DFT results

Formula  Symmetry  System  Method  Remark  Result
amorphous InGaZnO_x (In/Ga/Zn molar ratio 3/1/1)  -  O atom (neighbours Ga at 1.90 Å (which has 5 O), In at 2.01 Å (4 O), In at 2.03 Å (5 O); 2.67 Å from the defect) at an O vacancy (charge 0; the missing O was bonded to 4 In; nearest metals In at 1.9 Å, In at 2.3 Å, In at 2.6 Å, In at 2.6 Å and In at 2.8 Å), 1 eV broadening, energies calibrated against the measured ZnO peak  LAK with a full core hole on r2SCAN geometries  not checked against measurements; a learned potential made the glass; it may ionize in a larger cell  peak cross-section of the O K-edge absorption (1st of 5 peaks) 0.57 Mb; peak cross-section of the O K-edge absorption (2nd of 5 peaks) 0.60 Mb; peak cross-section of the O K-edge absorption (3rd of 5 peaks) 0.68 Mb; peak cross-section of the O K-edge absorption (4th of 5 peaks) 0.84 Mb; peak cross-section of the O K-edge absorption (5th of 5 peaks) 0.38 Mb
alpha-SnO  -  In-on-Sn substitution next to an O vacancy defect, charge +1, atom: Sn with 3 O at 2.14 to 2.17 Å, 2.3 Å from the defect  PBEsol ΔSCF on r2SCAN geometries  such values missed their lab check, which had only other elements; less sure, as charge may have moved towards the hole  core-level Sn 3d binding-energy shift (relative to the perfect crystal) 0.15 eV
interstitial carbon close to the interface of SiO₂ with the (11̄00) face of 4H-SiC  -  in a-SiO₂, 1.1 Å from interface 1, nearest neighbours 1 C + 1 O (q = +2) and 1 O (q = -2)  HSE06  one site in one model; one charge is only metastable; includes a wider rearrangement of the stack; its rebonding leaves an atom further out short of a bond; this method missed its lab check; includes rebonding  vertical level above valence band of 4H-SiC (charge +2 to +1) 2.98 eV; relaxation energy after the vertical transition (charge +2 to +1) 3.17 eV; mass-weighted displacement ΔQ between the charge states (+2/+1) 4.9 amu^½ Å
cubic Co1 Si2  Fm3̄m  vacancy-mediated Be diffusion, occupying the Si lattice site, associated with a missing Si atom  r²SCAN  -  Bader charge of Be (at the transition state) 1.54 e; magnetic moment of Be (at the transition state) 0 μB; relaxation volume (at the transition state) -6.5 Å³; shortest Be-Co distance (at the transition state) 2.24 Å; shortest Be-Si distance (at the transition state) 2.48 Å
hexagonal C1 Mo1  P6̄m2  brittle cleavage parallel to the (112̄0) crystallographic plane, WC structure, interlayer spacing of 1.46 Å at the cut, mixed Mo/C termination on both faces  r²SCAN  -  rigid separation energy (at a rigid opening of 1.05 Å) 5.073 J/m²; rigid separation energy (at a rigid opening of 1.4 Å) 6.294 J/m²; rigid separation energy (at a rigid opening of 1.9 Å) 7.211 J/m²; rigid separation energy (at a rigid opening of 2.6 Å) 7.758 J/m²; rigid separation energy (at a rigid opening of 3.6 Å) 8.031 J/m²; rigid separation energy (rigidly separated, far apart) 8.128 J/m²
orthorhombic N2 O1 Si2  Cmc2₁  C-on-N substitution next to a N vacancy defect, charge +2, atom: Si with 1 O at 1.60 Å, 1 N at 1.68 Å and 1 C at 1.70 Å, 1.7 Å from the defect  PBEsol ΔSCF on r2SCAN geometries  such values missed their lab check; the frozen core may make Si's shifts 10 to 20% too large  core-level Si 2p binding-energy shift (relative to the perfect crystal) 0.61 eV
pristine Rh(111)  -  O atom (bonded to Mo) of intact adsorbed MoOCl4, adsorbate coverage of 1.01 per nm²  PBEsol ΔSCF on r2SCAN+rVV10 geometries  its lab check passed, but had no case like this; at best metastable, as a reacted form is lower; a charge-transfer final state, so the main line may lie higher  core-level O 1s binding energy (from the Fermi level, calibrated to one measured line) 530.21 eV
wurtzite GaN  -  Cd-on-Ga substitution next to a Sc-on-Ga substitution, q = -1  r²SCAN  -  Bader charge of N (one atom 3.6 Å from the defect's centre) -1.59 e; Bader charge of Ga (one atom 4.0 Å from the defect's centre) 1.60 e; Bader charge of Ga (one atom 4.1 Å from the defect's centre) 1.62 e; Bader charge of N (one atom 4.5 Å from the defect's centre) -1.63 e; Bader charge of Ga (mean over 3 atoms 4.6 Å from the defect's centre) 1.61 e